Crystal; Space group; Method; E_mix (ref. IrAsTe and IrSbTe, both Pmn21) [meV/atom]
Ir4SbAs3Te4; Cm; HSE06; 17.57